Formula; Space group; Case; Theory; Remark; Local magnetic moment on the Mn atom in charge state +3, within its PAW sphere [μ_B]; Local magnetic moment on the Mn atom in charge state +2, within its PAW sphere [μ_B]; Local magnetic moment on the Mn atom in charge state +1, within its PAW sphere [μ_B]
hafnium zirconate (HfZrO₄); Cmmm; Mnᵢ; r²SCAN; a lower state may be missing; 3.61; 4.34; 3.83